Computed values

compound  symmetry  system  theory  remark  relative energy E$_{rel}$ (reference: Cm ordering) [meV per atom]
ordered Na$_{0.25}$Li$_{0.75}$O  P1  P1 order  hybrid DFT (HSE06)  doubtful: it includes the strain energy of another functional's geometry  -28.50
Sn$_{2}$BiSbTe$_{5}$  P1  P1 order with 67% unlike pairs  DFT (r2SCAN)  -  2.056
BiSbS$_{4}$  P-1  -  B1WC  doubtful: it includes the strain energy of another functional's geometry  3.164
MoWCoNi$_{2}$Si$_{4}$  C2  C2 order with 100% unlike pairs  HSEsol+SOC  doubtful: it includes the strain energy of another functional's geometry  -1.678
Cu2HgGeSe3Te  Amm2  -  DFT (r2SCAN)  -  6.883
Cd$_{4}$Se$_{2}$STe  P1  P1 order with 60% unlike pairs  PET-OMat-S (machine-learned potential)  -  -2.938
Co2PdPtNi5  P-1  P-1 order with 100% unlike pairs  hybrid DFT (HSE06)  doubtful: it includes the strain energy of another functional's geometry  -5.564
Pt10NiPd  P2/m  -  hybrid DFT (HSE06)  doubtful: it includes the strain energy of another functional's geometry  -15.90
Cu2CdSnSeTe3  Ama2  -  DFT-PBEsol  -  5.960
Cs$_{2}$CdSnTeSe$_{3}$  Cmm2  -  DFT (LDA)  doubtful: it includes the strain energy of another functional's geometry  -0.990
Ba$_{2}$Sr$_{2}$SnS$_{5}$  P1  P1 order with 50% unlike pairs  hybrid DFT (HSE06)  doubtful: it includes the strain energy of another functional's geometry  -13.91
La$_{4}$Pd$_{3}$Rh  Cm  Cc order  hybrid DFT (HSE06)  doubtful: it includes the strain energy of another functional's geometry  -3.114
Ni$_{2}$Pd$_{2}$Au$_{3}$In$_{2}$  P-1  P-1 order with 43% unlike pairs  SG4  doubtful: it includes the strain energy of another functional's geometry  -13.88
AuZnInSe3  Cm  P1 order with 57% unlike pairs  hybrid DFT (HSE06)  doubtful: it includes the strain energy of another functional's geometry  -12.96
Sr$_{2}$BiSbO$_{2}$S$_{3}$  P-1  P-1 order with 60% unlike pairs  DFT-PBEsol  doubtful: it relaxed to a cell whose proportions differ from the given one's by over 8%  -0.564
AlGa3TeSeS2  P1  P1 atomic arrangement with 50% mixed pairs  rev-vdW-DF2  doubtful: it relaxed to a cell whose proportions differ from the given one's by over 8%  14.12
CuCdGaS$_{3}$  Cm  P1 order with 57% unlike pairs  hybrid DFT (HSE06)  -  11.52
Sn$_{3}$Ge$_{3}$SeS$_{3}$Te$_{2}$  P1  P1 order with 50% unlike pairs  PET-OMAD-S (machine-learned potential)  doubtful: the cells may differ in a second way, such as a distortion that only some of them made, so their differences needn't come from the stated change  2.783
BaAg$_{2}$SiS$_{3}$Se  P2$_{1}$  -  WC  doubtful: it includes the strain energy of another functional's geometry  -0.173
Au4Ag3CdIn  P-1  P-1 order with 67% unlike pairs  HSEsol  doubtful: it includes the strain energy of another functional's geometry  -0.777
K$_{2}$CdGeSe$_{3}$S  Cmc2$_{1}$  -  revTPSS  doubtful: it includes the strain energy of another functional's geometry  -0.947
Mg2Y2Rh4SnSi3  P-1  P-1 order with 42% unlike pairs  vdW-DF2  doubtful: it includes the strain energy of another functional's geometry  -5.749
ZrTi$_{2}$Pt$_{2}$NiGe$_{3}$  Imm2  -  PET-OMat-S+D3(BJ) (machine-learned potential)  -  -4.318
Cu2HgPbS3Se  P1  P1 order with 50% unlike pairs  vdW-DF2  doubtful: it includes the strain energy of another functional's geometry  -2.614